Simulation summary

dhcp Co
functional: MACE-MPA-0 (machine-learned potential)
relative energy vs. the I4/mmm polymorph: -80.57 meV/atom

cubic Pd [Im-3m]
functional: EAM (force field)
relative energy vs. the I4/mmm polymorph: 0.00 meV/atom

monoclinic Nb2O5 [P2/m]
functional: DFT (PBEsol)
relative energy vs. the I4/mmm polymorph: -122.5 meV/atom

alpha-cristobalite SiO2 [P41212]
functional: SevenNet-l3i5 (machine-learned potential)
relative energy vs. the I4/mmm polymorph: -9.61 meV/atom

hexagonal H [P63/mmc]
functional: DFT (LDA)
remark: doubtful: it includes the strain energy of another functional's geometry
relative energy vs. the I4/mmm polymorph: 2.12 meV/atom

orthorhombic V2S5 [Cmmm]
functional: DFT (r2SCAN)
remark: doubtful: it includes the strain energy of another functional's geometry
relative energy vs. the I4/mmm polymorph: -105.6 meV/atom

CuO [P4/nmm]
functional: rev-vdW-DF2
remark: doubtful
relative energy vs. the I4/mmm polymorph: 51.71 meV/atom

orthorhombic BaO2 [Pnma]
functional: DFT (LDA)
remark: doubtful: it includes the strain energy of another functional's geometry
relative energy vs. the I4/mmm polymorph: 18.54 meV/atom